[r²SCAN on HSE06 geometries] HfZrO4 [Pc], Si on Hf's site next to W on Hf's site, polar orthorhombic phase, Hf and Zr in alternate (001) planes, charge 0, spin 1, about C1 symmetry, nucleus: Zr with 7 O at 2.06 to 2.26 Å, 3.35 Å from the atom with the most spin (remark: not checked against measurements): quadrupolar coupling constant of ⁹¹Zr = -19.1 MHz
[PBEsol on HSE06 geometries] monoclinic ZrO₂ [P2₁/c, #14], pair made of a vacancy on the O sublattice and a Ca substitutional on Zr, charge -1, spin 1/2, on the O site with 3 Zr at a mean 2.09 Å, about C1 symmetry, nucleus: Zr with 6 O at 2.05 to 2.27 Å, 3.48 Å from the atom with the most spin (remark: not checked against measurements): quadrupolar coupling constant of ⁹¹Zr = -44.7 MHz
[HSE] zircon (ZrSiO₄), pair made of a vacancy on the Si sublattice and a P substitutional on Si, charge 0, spin 1/2, about Cs symmetry, nucleus: Zr with 8 O at 2.11 to 2.27 Å, 4.83 Å from the atom with the most spin: quadrupolar coupling constant of ⁹¹Zr = -14.4 MHz, quadrupolar asymmetry parameter ηQ = 0.22, atomic spin population (Voronoi partitioning) = -0.001 electrons
[PBEsol on HSE06 geometries] baddeleyite-type HfO₂, pair made of a vacancy on the O sublattice and a Zr substitutional on Hf, charge +1, spin 1/2, on the O site with 3 Hf at a mean 2.08 Å, about C1 symmetry, nucleus: Zr with 6 O at 2.03 to 2.24 Å, part of the defect and with the most spin: quadrupolar coupling constant of ⁹¹Zr = -55.2 MHz, atomic spin population (Voronoi partitioning) = 0.279 electrons
[DD-PBE0 on HSE06 geometries] AlN, pair made of a N interstitial and a Zr substitutional on Al, charge -1, spin 1/2, about C1 symmetry, nucleus: Zr with 5 N at 2.04 to 2.13 Å, part of the defect, 2.04 Å from the atom with the most spin (remark: this charge is never the stable one): quadrupolar coupling constant of ⁹¹Zr = -48.3 MHz, atomic spin population (Voronoi partitioning) = -0.008 electrons